CrNiPt6 in P4/mmm
functional: DFT-r2SCAN
computed band gap with SOC: 0.00 eV

cubic SrLaAuGe in F-43m
functional: DFT-HSE06
computed band gap with SOC: 0.00 eV

tetragonal HfMnGe in I4/mmm
functional: DFT-r2SCAN
computed band gap with SOC: 0.00 eV

triclinic Ca2La3NpN6 in P-1
functional: DFT-r2SCAN
computed band gap with SOC: 0.00 eV

monoclinic Hf5TiN5 in C2/m
functional: DFT-r2SCAN
computed band gap with SOC: 0.00 eV

tetragonal CoIr4Al5 in P4/mmm
functional: DFT-r2SCAN
computed band gap with SOC: 0.00 eV

Ca3Au2Pb in P4/mmm
functional: DFT-r2SCAN
computed band gap with SOC: 0.00 eV

Ca3PtSi3 in C2/m
functional: DFT-r2SCAN
computed band gap with SOC: 0.00 eV